First-principles data

Crystal  Space group  Functional  Result
Na2Re3S6  C2/c  HSE06  calculated band gap 2.30 eV
AuBr6Cs2Cu2  C2/m, No. 12  r2SCAN+rVV10  electrons per atom (filled shells, Br 4p) 5.5; band centre from the Fermi level (filled shells, Br 4p) -3.09 eV
YbAmO4  R-3m  r2SCAN  unscreened plasma energy of free electrons 1.71 eV; least unscreened plasma energy over polarisations 0.43 eV; lowest plasmon 14.55 eV; sunlight absorbed by an opaque piece 74 %; daylight through a 10 nm film 60 %; width of hyperbolic range 0.02 eV
BCCo2Sc  Cmcm, No. 63  r2SCAN  resistivity times mean free path along worst axis 18.4 ×10⁻¹⁶ Ω m²